* Ca2SrO3(10-10) surface (P-3m1, trigonal), 9.0 Å slab: LDA specific surface energy 2.28 J/m2